DFT results

compound; symmetry; system; method; remark; vacuum work function [eV]; experiment
molybdenum; -; (111) film, thickness of about 10 Å, with substitution of the outermost Mo by Nb; DFT (PBEsol); -; 3.65; -
Na3Bi; -; (10-10) film, about 9 Å thick, with K for the outermost Na; DFT-LDA; -; 1.73; -
ZrGa3; I4/mmm; (100) surface, 9.7 Å film; DFT (PBE); -; 4.26; -
Ti2Cl3Br3; R3; sheet, 2 layers; r2SCAN+D3(BJ)-ATM; doubtful: the run may have ended in a false, metastable or unconverged electronic or spin state; 5.43; -
HfZrCu; I4mm; (100)-oriented surface, 9.5-Å-thick slab; r2SCAN+SOC; -; 3.62; -
RuCuAl2; P4/mmm; (110)-oriented surface, 4.3-Å-thick slab; BLYP; -; 4.13; -
AuIn2; Fm-3m; (111) surface, 3.8 Å film; PBE+D3(BJ); -; 4.00; -
Al4TeSeO2; -; sheet; PBEsol+D3(BJ); doubtful; 4.05; -
corundum-type Ti2O3; R-3c; (0001) surface, 6.9 Å film; DFT (PBEsol); -; 3.15; Ti2O3 (R-3c): work function = 3.9 eV (single crystal, (10-12) face, UHV cleaved)
pentascandium octachloride; C2/m; sheet, 1L nanosheet; r2SCAN+rVV10; -; 3.40; -
copper(II) selenide; P6_3/mmc; (10-10)-oriented surface, 13.4-Å-thick slab; DFT (PBEsol); -; 5.58; -
FeN; -; (110) film, about 9 Å thick, with Ni for the outermost Fe; DFT (PBE); -; 4.91; -